Computed values

- low-density a-InGaZnO₄ (ρ = 5.24 g/cm³), Zn atom (bonded to 4 O at 1.86 to 2.39 Å), defect-free, quenched sample 1: HSE06 on r2SCAN geometries (remark: such values missed their lab check; a learned potential made the glass) ⁶⁷Zn quadrupole coupling constant (C_Q) 41.9 MHz